First-principles data

Compound & Symmetry & Case & Method & Remark & Result \\
\hline
CuPt-ordered Ga2AsP & - & interstitial H, optimal growth conditions for forming the defect & r²SCAN with HSE06 band edges & - & formation energy in the +1 charge state with the Fermi level at the valence band maximum 1.37 eV; formation energy in the 0 charge state with the Fermi level at the valence band maximum 2.83 eV; formation energy in the -1 charge state with the Fermi level at the valence band maximum 3.25 eV \\
C40 WSi2 & - & P substituting for Si, optimal growth conditions for forming the defect & r²SCAN with HSE06 band edges & - & formation energy in the +1 charge state with the Fermi level at the valence band maximum 1.25 eV; formation energy in the 0 charge state with the Fermi level at the valence band maximum 1.68 eV \\
In4Mg7Ba3 & C2/m, monoclinic & (1 0 0) slab, outermost layer Ba, subsurface Mg & r2SCAN & - & WF 2.72 eV \\
1T-PtS2 & P-3m1 & Br on S's site & r²SCAN+rVV10 with HSE06 band edges & - & unpaired electron number in the q = +1 state 0.00; unpaired electron number in the q = 0 state 1 \\
Bi3LaTe6 & P2_1/m, monoclinic & Mg substituting for La & r²SCAN+rVV10 with HSE06 band edges & - & (-/+) thermodynamic transition level above the valence band edge 0.18 eV; (-/+) thermodynamic transition level below the conduction band edge 0.95 eV \\
Ni2SrAs2 & I4/mmm, tetragonal & (0 0 1) slab, outermost layer Sr, subsurface As and, on the other side, outermost layer As, subsurface 2 Ni & r2SCAN & - & average surface formation energy 0.86 J m-2; tensile surface stress averaged over both faces and all in-plane directions 0.4 N/m \\
MnAl & Pmma & (101) surface, ending in Al over Mn and Al & r2SCAN & - & perpendicular relaxation of the outermost aluminum atoms away from the slab's central plane -0.08 Å \\
HgZnS2 & P-4m2 & Li on Zn's site & HSE06 & - & (-/+) thermodynamic transition level above the valence band edge 0.18 eV; (-/+) thermodynamic transition level below the conduction band edge 1.36 eV \\
Bi2TeSeI2 & Pm, monoclinic & - & r²SCAN+rVV10 & - & hull distance 12 meV per atom; cohesive energy (E_coh) 2.64 eV atom⁻¹; theoretical density 6.51 g/cm3; energy of formation including the spin-orbit interaction -0.351 eV atom⁻¹ \\
oldhamite (CaS) & - & Li substituting for Ca, optimal growth conditions for forming the defect & r²SCAN with HSE06 band edges & further charges may be stable & formation energy in the +1 charge state with the Fermi level at the valence band maximum 1.53 eV; formation energy in the 0 charge state with the Fermi level at the valence band maximum 1.42 eV; formation energy in the -1 charge state with the Fermi level at the valence band maximum 1.88 eV \\
CaTe2 & Pa-3, cubic & O substituting for Te & r²SCAN+rVV10 with HSE06 band edges & - & (-/0) thermodynamic transition level above the valence band edge 1.28 eV; (-/0) thermodynamic transition level below the conduction band edge 1.31 eV; (2-/-) thermodynamic transition level above the valence band edge 1.30 eV; (2-/-) thermodynamic transition level below the conduction band edge 1.29 eV \\
BaYAgO3 & P21/m & (10-1) surface, ending in O over YO & r2SCAN & - & surface energy γ 0.69 J m-2 \\